Relaxed structures from a DFT study of O on P's site next to interstitial H in GaP (F-43m)

They can include metastable forms, forms that only their symmetry keeps from distorting, and reference structures, such as a clean host or a free molecule. Many lattices were held, and may come from another functional. Learned potentials proposed many of the starting structures, and made any amorphous part.

A supercell with the defect (108 Ga, 1 H, 1 O and 107 P atoms, charge +1, net moment 1 μB), relaxed in HSE06:
217
Lattice="0 0 16.3558 0 16.3559 0 -16.3559 0 0" pbc="T T T"
Ga -10.911 0.002 0.005
Ga -13.631 2.726 -0.001
Ga -5.449 5.448 0
Ga 0.001 5.451 -0.001
Ga -13.644 8.187 -0.002
Ga -8.182 8.166 0.002
Ga -2.724 8.17 0.006
Ga -10.916 10.899 0.003
Ga -5.449 10.869 0.018
Ga -13.633 13.632 0
Ga -8.212 13.632 0.017
Ga -2.822 13.65 0.108
Ga -5.43 16.258 0.107
P -4.064 1.341 1.36
P -15 1.362 1.358
P -9.532 1.355 1.359
P -12.266 4.085 1.361
P -6.807 4.077 1.359
P -1.363 4.083 1.359
P -14.996 6.816 1.361
P -9.543 6.807 1.364
P -4.09 6.811 1.364
P -12.275 9.539 1.364
P -6.827 9.528 1.372
P -1.37 9.548 1.36
P -4.132 12.239 1.412
P -15.004 12.275 1.359
P -9.552 12.255 1.372
P -6.841 14.948 1.41
P -12.271 14.992 1.363
P -1.384 15.017 1.361
Ga -13.634 0.001 2.723
Ga -8.191 0.002 2.745
Ga -16.354 2.728 2.726
Ga -10.9 2.725 2.721
Ga -5.449 2.714 2.719
Ga -8.177 5.442 2.722
Ga -2.724 5.448 2.724
Ga -13.628 5.453 2.722
Ga -10.91 8.172 2.725
Ga -5.453 8.168 2.731
Ga 0 8.181 2.722
Ga -13.639 10.904 2.723
Ga -8.187 10.895 2.736
Ga -2.722 10.889 2.747
Ga -10.913 13.628 2.73
Ga -0.011 13.632 2.72
Ga -2.717 0.009 2.761
Ga -5.475 13.606 2.785
P -12.265 1.362 4.082
P -6.812 1.36 4.089
P -1.354 1.372 4.105
P -14.99 4.091 4.085
P -9.541 4.086 4.087
P -4.087 4.081 4.082
P -12.269 6.813 4.09
P -6.818 6.807 4.088
P -1.363 6.816 4.082
P -14.996 9.541 4.088
P -9.549 9.533 4.093
P -4.096 9.534 4.096
P -6.836 12.245 4.122
P -12.274 12.264 4.088
P -1.365 12.269 4.09
P -15.001 14.995 4.082
P -9.547 14.986 4.095
P -4.091 14.99 4.101
Ga -10.906 0.001 5.45
Ga -13.624 2.729 5.446
Ga -5.451 5.446 5.448
Ga -16.352 5.458 5.446
Ga -13.636 13.63 5.447
Ga -16.347 0.002 5.457
Ga -5.454 0.001 5.459
Ga -8.177 2.727 5.451
Ga -2.723 2.734 5.457
Ga -10.903 5.451 5.451
Ga -13.631 8.178 5.451
Ga -8.181 8.17 5.453
Ga -2.724 8.175 5.45
Ga -16.354 10.904 5.451
Ga -10.912 10.9 5.453
Ga -5.455 10.888 5.468
Ga -8.193 13.626 5.468
Ga -2.725 13.628 5.459
P -14.982 1.367 6.813
P -9.541 1.363 6.812
P -4.089 1.367 6.814
P -12.264 4.089 6.815
P -6.816 4.089 6.813
P -1.359 4.1 6.813
P -14.993 6.818 6.815
P -9.542 6.812 6.818
P -4.091 6.817 6.809
P -12.27 9.539 6.818
P -6.821 9.529 6.825
P -1.363 9.541 6.813
P -14.993 12.266 6.814
P -9.552 12.261 6.824
P -4.089 12.262 6.816
P -12.265 14.991 6.808
P -6.82 14.993 6.816
P -1.358 14.994 6.814
Ga -13.614 0.005 8.17
Ga -8.18 0.003 8.174
Ga -2.716 0.01 8.166
Ga -16.344 2.737 8.167
Ga -10.899 2.728 8.177
Ga -5.451 2.731 8.174
Ga -13.626 5.456 8.176
Ga -8.177 5.45 8.179
Ga -2.72 5.468 8.17
Ga -16.353 8.183 8.177
Ga -10.906 8.176 8.178
Ga -5.454 8.168 8.183
Ga -13.631 10.905 8.179
Ga -8.186 10.896 8.179
Ga -2.723 10.902 8.175
Ga -16.351 13.631 8.174
Ga -10.913 13.627 8.182
Ga -5.455 13.627 8.168
P -12.257 1.365 9.543
P -6.817 1.366 9.537
P -1.352 1.373 9.525
P -14.987 4.095 9.541
P -9.537 4.087 9.544
P -4.09 4.109 9.523
P -12.266 6.816 9.543
P -6.815 6.809 9.548
P -1.361 6.825 9.543
P -14.995 9.545 9.545
P -9.544 9.538 9.547
P -4.084 9.539 9.54
P -12.273 12.267 9.549
P -6.816 12.267 9.537
P -1.36 12.266 9.538
P -14.974 14.992 9.522
P -9.543 14.998 9.54
P -4.086 14.996 9.52
Ga -16.32 0.019 10.866
Ga -10.902 0.001 10.911
Ga -5.427 0.015 10.873
Ga -13.618 2.734 10.9
Ga -8.175 2.726 10.908
Ga -2.707 2.761 10.866
Ga -5.451 5.446 10.91
Ga -16.347 5.463 10.901
Ga -10.9 5.453 10.904
Ga -13.629 8.181 10.904
Ga -8.181 8.172 10.905
Ga -2.725 8.181 10.912
Ga -10.909 10.901 10.905
Ga -5.461 10.892 10.889
Ga 0 10.908 10.909
Ga -13.636 13.632 10.91
Ga -8.191 13.621 10.888
Ga -2.711 13.656 10.873
P -4.083 1.403 12.216
P -1.323 15 12.216
P -14.982 1.37 12.259
P -9.531 1.359 12.276
P -12.258 4.092 12.27
P -6.809 4.076 12.278
P -1.356 4.099 12.26
P -14.99 6.824 12.271
P -9.538 6.811 12.273
P -4.088 6.814 12.269
P -12.271 9.544 12.273
P -6.813 9.54 12.27
P -1.367 9.552 12.277
P -15.006 12.274 12.279
P -9.542 12.268 12.27
P -4.056 12.267 12.255
P -12.268 14.993 12.269
P -6.815 15.026 12.254
Ga -2.623 0.103 13.482
Ga -5.649 13.434 13.457
Ga -13.629 0.005 13.628
Ga -16.334 2.748 13.616
Ga -10.899 2.725 13.634
Ga -5.435 2.714 13.635
Ga -8.176 5.442 13.633
Ga -13.621 5.461 13.629
Ga -2.721 5.453 13.628
Ga -10.908 8.174 13.629
Ga -5.455 8.168 13.631
Ga -0.001 8.183 13.635
Ga -13.639 10.906 13.633
Ga -8.2 10.881 13.624
Ga -10.913 13.627 13.631
Ga -0.012 13.647 13.635
Ga -8.184 0.001 13.655
Ga -2.726 10.898 13.656
H -3.821 15.256 14.867
P -6.73 1.276 15.007
P -12.267 1.363 14.994
P -1.345 1.38 14.975
P -14.982 4.1 14.992
P -9.514 4.06 15.001
P -4.085 4.088 14.991
P -12.264 6.818 15
P -6.816 6.81 14.995
P -1.362 6.815 14.994
P -9.548 9.533 15.001
P -4.093 9.531 14.998
P -15.022 9.568 15.001
P -6.838 12.242 15.034
P -12.273 12.266 14.995
P -1.45 12.352 15.006
P -14.994 14.997 14.992
P -9.55 14.989 14.997
O -4.274 14.804 15.628
Ga -0.001 0.005 16.342
Ga -2.72 2.725 16.342
Ga -8.133 2.681 16.354
Ga -10.894 5.437 16.354
Ga -0.045 10.948 16.354
